First-principles data

CaMnF2I2 [R-3m] by PBE => calculated density 3.135 g/cm3, mean distance to the closest neighbouring atom 2.332 angstrom, cell parameter a 5.872 angstrom, lattice parameter c 20.58 angstrom, mean Mn-site bond distance (CN = 2) 2.553 angstrom
W2CrO9 [Cmmm] by PBE => calculated density 5.365 g/cm3, mean distance to the closest neighbouring atom 1.863 angstrom, cell parameter a 7.419 angstrom, b-axis lattice constant 12.43 angstrom, lattice parameter c 3.783 angstrom, mean Cr-site bond distance (CN = 6) 1.838 angstrom
InB3As4 [P-43m, #215] by r2SCAN => calculated density 5.409 g/cm3, mean distance to the closest neighbouring atom 2.206 angstrom, cell parameter a 5.158 angstrom, mean B-site bond distance (CN = 4) 2.173 angstrom
Au2ZnSiH8 [P3m1, #156] by r2SCAN+D3(BJ) => calculated density 5.084 g/cm3, mean distance to the closest neighbouring atom 1.622 angstrom, cell parameter a 4.270 angstrom, lattice parameter c 10.25 angstrom, first-shell ⟨d⟩ at the Au site 2.083 angstrom
Ti3HfCAs3 [R3m, #160] by PBE => calculated density 7.203 g/cm3, mean distance to the closest neighbouring atom 2.473 angstrom, cell parameter a 3.490 angstrom, lattice parameter c 36.64 angstrom, mean As-site bond distance (CN = 6) 2.626 angstrom
Na2LiAlH6 [Fm-3m, #225], +2% uniaxial strain along [110] by PBEsol => calculated density 1.460 g/cm3, mean distance to the closest neighbouring atom 1.928 angstrom, shortest Al–neighbor distance in the first coordination shell 1.743 angstrom, longest Al–X distance (X = first-shell neighbor) 1.758 angstrom, strain averaged over the two transverse directions -0.335 %; vs observed: unstrained Na2LiAlH6 (Fm-3m): density 1.405 g/cm³
Hg3SeTe2 [Imm2, #44] by PBEsol => calculated density 7.938 g/cm3, mean distance to the closest neighbouring atom 2.718 angstrom, cell parameter a 4.526 angstrom, b-axis lattice constant 13.57 angstrom, lattice parameter c 6.376 angstrom, mean Hg-site bond distance (CN = 4) 2.769 angstrom
ZrSi2CGe2 [Imm2, #44] by r2SCAN => calculated density 4.361 g/cm3, mean distance to the closest neighbouring atom 2.110 angstrom, cell parameter a 3.856 angstrom, b-axis lattice constant 11.00 angstrom, lattice parameter c 5.471 angstrom, mean Zr-site bond distance (CN = 2) 2.204 angstrom